First-principles data

CsGe₂Br₅ [P1, no. 1] | r²SCAN+rVV10 | computed band gap: 1.7 eV
CoSbSe [Pbca, no. 61] | DFT-r2SCAN | shear modulus: 81 GPa | Young's modulus: 196 GPa